formula & system & functional & remark & C_Q (e²qQ/h) of ¹⁷O [MHz] \\
\hline
amorphous InGaZnO4 of low density (5.24 g/cm³) & O atom (bonded to 2 Ga and 1 Zn at 1.84 to 1.93 Å), defect-free, quenched sample 1 & LAK on r2SCAN geometries & such values missed their lab check; a learned potential made the glass & 4.15 \\